α-cristobalite SiO2(101) with 4.9 single silanols per nm², band of the Hf-N stretch of N bonded to two C and Hf (mixed with the rock of CH3 bonded to N; symmetric N-C stretch of CH3 bonded to N; one mode per cell) at the reacting site after the step O-H* + HfCp(NMe2)3 → O-Hf(NMe2)3* + CpH, 1.6 nm² cell
functional: r²SCAN+rVV10
remark: such values missed their lab check in r2SCAN+rVV10; the product may have lower forms
harmonic wavenumber: 540 cm-1
harmonic wavenumber with D in place of H: 477 cm-1

the reaction Rh(C2H4)2(acac)* + O* → Rh(C2H4)2* + CH3C(O)2CHC(CH3)O* on Rh(100), acac: acetylacetonate
functional: optB88-vdW//rev-vdW-DF2
remark: this method puts whole depositions too far uphill
reaction energy (each species adsorbed separately): -0.14 eV

interstitial Ag atom in fluorinated silicate glass (SiOF) containing 7% F, total charge 0, sample mean over the set of cells
functional: DD-PBE0 on r²SCAN geometries
remark: not checked against measurements; the glass is a bond-switching model
barrier to migrate 10 Å from its lowest site: 1.05 eV

gaseous ZnCl2(C2H4), name: dichloro(ethylene)zinc
functional: G0W0@ωB97X-D3(BJ)//ωB97X-D3(BJ)
remark: not checked against measurements
binding energy of occupied level 14 (counted from the highest, with levels of like energy grouped): 24.5 eV
binding energy of occupied level 15 (counted from the highest, with levels of like energy grouped): 26.1 eV

the aqueous cleavage of the Ge-H bond of GeH2(GeH3)-H (a cluster model of germanium) by NH2O⁻, 3 further explicit waters, etchant at 1 mol/L, associative path
functional: ωB97M-V/C-PCM//B3LYP-D4
remark: this method missed its lab check; no saddle was found, so a constrained structure stands in for it
Gibbs energy of the second transition state relative to the separated reactants (Ge-H breaks, 25 °C): 108.3 kJ/mol

hydroxylated monoclinic HfO₂(1̄11) with terminal and bridging OH densities of 2.3 and 2.3 nm⁻² respectively, band of the rock of CH3 bonded to C (mixed with the twist of CH2 bonded to C and Ga; bend of OH bonded to Ga and Hf; 4 modes per cell) at the reacting site after the step O-H* + GaEt3 → O-GaEt2* + C2H6, 1.3 nm² supercell
functional: r²SCAN+rVV10
remark: such values missed their lab check in r2SCAN+rVV10; the product may have lower forms
harmonic wavenumber of the band's lowest mode: 907 cm-1
harmonic wavenumber of the band's highest mode: 976 cm-1

hydroxylated hexagonal La2O3(0001), with 10.0 OH per nm², surface O atom (bonded to H and 2 La, and to Ta of the adsorbate; donating an H bond to O; 0.1 Å above the adsorbate-free surface's top heavy atom) beside the adsorbed product of the step O-H* + Ta(NMe2)5 → O-Ta(NMe2)4* + HNMe2, coverage 0.83 per nm²
functional: r²SCAN+rVV10
remark: one of several forms of this termination; the surface is metastable, as it has a lower form; the product may have lower forms
bond length O-H: 0.96 Å
shortest bond length O-La: 2.58 Å
longest bond length O-La: 2.64 Å
bond length O-Ta (to the adsorbate): 2.20 Å
hydrogen-bond length from H to its acceptor (donated to O): 2.30 Å

isolated slab of 6 cation layers cleaved from bulk rutile TiO₂ (P42/mnm) along the (110) plane, 2 × 1 lateral supercell, no passivation, Al_Ti ×1 and F_O ×1 per 38 Å² cell, dopants in the second cation plane
functional: r²SCAN+rVV10
remark: this method missed its lab check
segregation energy from the film's middle (negative if favorable): -0.232 eV per Al

H_i in a-In-Ge-O (In:Ge = 5:1), N = 155 atoms, sample 6, EF − E_CBM = 0, with respect to ½H₂
functional: DFT-HSE06
remark: a learned potential made the glass; not checked against measurements
formation energy at the most stable site (charge +1): -1.43 eV
formation energy at the most stable site (charge -1, counting only the hydride at -1): 1.11 eV

amorphous In₂O₃ (a-In₂O₃), O atom (neighbours In at 2.15 Å (which has 6 O), In at 2.17 Å (4 O), In at 2.18 Å (6 O), In at 2.24 Å (5 O); 2.6 Å from the defect) at an O vacancy with one H 2.1 Å away (charge -1; as H on metal; the missing O was bonded to 3 In; the metals nearest to the vacant site are In at 1.6 Å, In at 1.8 Å, In at 2.1 Å, In at 3.6 Å and In at 3.8 Å)
functional: DFT-r2SCAN
remark: not checked against measurements; a learned potential made the glass; it may ionize in a larger cell; metals trap two of the electrons, and in HSE06 such forms are almost never as stable as charge +1; without the cell's charged background, about 0.2 eV higher per unit of positive charge; with the core hole its sign may differ
initial-state O 1s binding-energy shift (relative to its element's mean in the defect-free film): 0.52 eV
initial-state O 1s binding-energy shift (relative to the same atom without the defect): -0.30 eV

pristine copper (111) substrate, N atom (bonded to 2 H and C, and to Cu of the surface) of intact adsorbed tBuNH2, θ = 1.14 nm⁻²
functional: PBEsol ΔSCF on r²SCAN+rVV10 geometries
remark: not checked against measurements
core-level N 1s binding-energy shift (relative to N bonded to 2 H and C in gaseous tBuNH2, after adding the adsorbate-free surface's work function): -0.16 eV

O vacancy near the SiO₂/Si₀.₇₅Ge₀.₂₅(001) interface, Si₀.₇₅Ge₀.₂₅ coherently strained to Si, 2.0 Å into the amorphous SiO2 from interface 1, total charge 0, reaction: Si-Si + HF → Si-F + H-Si
functional: r²SCAN + transition-state theory with a kT/h prefactor
remark: one path at one site in one model; may include a change elsewhere in the stack; not checked against measurements
log10 of the zero-point-corrected forward rate per second (at 125 °C): 1.6
log10 of the zero-point-corrected forward rate per second (at 400 °C): 6.5
log10 of the zero-point-corrected reverse rate per second (at 125 °C): -18.0
log10 of the zero-point-corrected reverse rate per second (at 400 °C): -5.2